Simulation summary

Crystal  Case  Theory  Result
zinc blende GaN with B on 8.33% of the cation sites  stress-free, one quasi-random Ga44B4N48 cell  r²SCAN+rVV10  effective coordination number of Ga 4.0; mean bond length of Ga 1.938 Å; effective coordination number of B 3.9; mean bond length of B 1.647 Å; effective coordination number of N 3.7; mean bond length of N 1.890 Å
Li-Hf co-doped wurtzite GaN with 8.33% Li and 16.7% Hf on the cation sites  zero stress, one Ga<sub>36</sub>Hf<sub>8</sub>Li<sub>4</sub>N<sub>48</sub> special quasirandom structure (SQS)  r²SCAN+rVV10  effective coordination number of Ga 3.9; mean bond length of Ga 1.950 Å; effective coordination number of Hf 4.0; mean bond length of Hf 2.041 Å; effective coordination number of Li 3.9; mean bond length of Li 2.065 Å
Hf<sub>0.5</sub>Zr<sub>0.5</sub>O<sub>2</sub> + 6.25 at.% Ga (cation basis), orthorhombic Pbca, antipolar, with 1.56% of O sites empty to balance the dopant charge  in-plane cell vectors of the polar phase's (001) plane scaled by 0% biaxial strain, own orientation of lowest energy, one special quasi-random Hf<sub>15</sub>Zr<sub>15</sub>Ga<sub>2</sub>O<sub>63</sub> cell  r²SCAN+rVV10  effective coordination number of Ga 5.1; mean bond length of Ga 1.986 Å; effective coordination number of Hf 6.8; mean bond length of Hf 2.132 Å; effective coordination number of Zr 6.7; mean bond length of Zr 2.140 Å
sphalerite-type Ga<sub>0.75</sub>Sc<sub>0.25</sub>N with Lu occupying 12.5% of the cation sublattice  zero stress, one Ga<sub>30</sub>Sc<sub>12</sub>Lu<sub>6</sub>N<sub>48</sub> special quasirandom structure (SQS)  r²SCAN+rVV10  effective coordination number of Ga 4.0; mean bond length of Ga 1.969 Å; effective coordination number of Sc 4.0; mean bond length of Sc 2.078 Å; effective coordination number of Lu 4.0; mean bond length of Lu 2.156 Å
h-BN-like GaN with 16.7% Er substitution on the cation sublattice, layers constrained to be planar  zero stress, one Ga<sub>40</sub>Er<sub>8</sub>N<sub>48</sub> special quasirandom structure (SQS)  r²SCAN+rVV10  effective coordination number of Ga 3.6; mean bond length of Ga 1.964 Å; effective coordination number of Er 4.7; mean bond length of Er 2.225 Å; effective coordination number of N 3.5; mean bond length of N 1.989 Å
GaN with dual cation substitution by Mg (4.17%) and Si (4.17%) in the layered-hexagonal (h-BN-type) phase, layers held planar  zero stress, one Ga<sub>44</sub>Mg<sub>2</sub>Si<sub>2</sub>N<sub>48</sub> special quasirandom structure (SQS)  r²SCAN+rVV10  effective coordination number of Ga 3.6; mean bond length of Ga 1.941 Å; effective coordination number of Mg 4.1; mean bond length of Mg 2.057 Å; effective coordination number of Si 4.1; mean bond length of Si 1.826 Å
layered hexagonal (held flat) GaN with Si on 12.5% of the cation sites and compensating vacancies on 4.17% of the cation sites  stress-free, one quasi-random Ga40Si6N48 cell  r²SCAN+rVV10  effective coordination number of Ga 3.5; mean bond length of Ga 1.927 Å; effective coordination number of Si 3.8; mean bond length of Si 1.780 Å; effective coordination number of N 3.4; mean bond length of N 1.899 Å
rock salt Ga0.75Sc0.25N with In on 4.17% of the cation sites  stress-free, one quasi-random Ga34Sc12In2N48 cell  r²SCAN+rVV10  effective coordination number of Ga 5.9; mean bond length of Ga 2.131 Å; effective coordination number of Sc 6.0; mean bond length of Sc 2.197 Å; effective coordination number of In 5.9; mean bond length of In 2.220 Å
layered hexagonal (held flat) GaN with Ca on 4.17% of the cation sites and Zr on 4.17% of the cation sites  stress-free, one quasi-random Ga44Ca2Zr2N48 cell  r²SCAN+rVV10  effective coordination number of Ga 3.6; mean bond length of Ga 1.952 Å; effective coordination number of Ca 4.6; mean bond length of Ca 2.249 Å; effective coordination number of Zr 4.5; mean bond length of Zr 2.102 Å
layered hexagonal GaN, held flat  in-plane lattice fixed to that of wurtzite (0001) at +1% biaxial strain  r²SCAN+rVV10  effective coordination number of Ga 3.1; mean bond length of Ga 1.857 Å; effective coordination number of N 3.1; mean bond length of N 1.857 Å
Ga,F-codoped t-ZrO<sub>2</sub> (P42/nmc) with 12.5% Ga on the cation sublattice and 6.25% F on the anion sublattice  zero stress, one Zr<sub>28</sub>Ga<sub>4</sub>O<sub>60</sub>F<sub>4</sub> special quasirandom structure (SQS)  r²SCAN+rVV10  effective coordination number of Ga 4.3; mean bond length of Ga 1.905 Å; effective coordination number of Zr 6.4; mean bond length of Zr 2.136 Å; effective coordination number of O 3.1; mean bond length of O 2.100 Å
h-BN-like Ga<sub>0.75</sub>Sc<sub>0.25</sub>N with 16.7% Gd substitution on the cation sublattice, layers constrained to be planar  zero stress, one Ga<sub>28</sub>Sc<sub>12</sub>Gd<sub>8</sub>N<sub>48</sub> special quasirandom structure (SQS)  r²SCAN+rVV10  effective coordination number of Ga 3.8; mean bond length of Ga 2.001 Å; effective coordination number of Gd 4.7; mean bond length of Gd 2.282 Å; effective coordination number of Sc 4.6; mean bond length of Sc 2.136 Å
Zn-Ti co-doped wurtzite GaN with 8.33% Zn and 8.33% Ti on the cation sites  (0001) epitaxial film, +2% biaxial strain, alloy modeled by one Ga<sub>40</sub>Zn<sub>4</sub>Ti<sub>4</sub>N<sub>48</sub> SQS  r²SCAN+rVV10  effective coordination number of Ga 4.0; mean bond length of Ga 1.962 Å; effective coordination number of Zn 4.0; mean bond length of Zn 2.047 Å; effective coordination number of Ti 3.9; mean bond length of Ti 1.942 Å
wurtzite GaN with Mg on 25% of the cation sites and Zr on 25% of the cation sites  stress-free, one quasi-random Ga24Mg12Zr12N48 cell  r²SCAN+rVV10  effective coordination number of Ga 3.9; mean bond length of Ga 1.960 Å; effective coordination number of Mg 3.9; mean bond length of Mg 2.076 Å; effective coordination number of Zr 3.9; mean bond length of Zr 2.070 Å
NaCl-type GaN with Lu substituting 25% of the cations  zero stress, one Ga<sub>36</sub>Lu<sub>12</sub>N<sub>48</sub> special quasirandom structure (SQS)  r²SCAN+rVV10  effective coordination number of Ga 5.6; mean bond length of Ga 2.131 Å; effective coordination number of Lu 5.9; mean bond length of Lu 2.272 Å; effective coordination number of N 5.6; mean bond length of N 2.160 Å
Li-Si co-doped wurtzite GaN with 2.08% Li and 4.17% Si on the cation sites  zero stress, one Ga<sub>45</sub>Si<sub>2</sub>LiN<sub>48</sub> special quasirandom structure (SQS)  r²SCAN+rVV10  effective coordination number of Ga 4.0; mean bond length of Ga 1.941 Å; effective coordination number of Si 4.0; mean bond length of Si 1.777 Å; effective coordination number of Li 4.0; mean bond length of Li 2.015 Å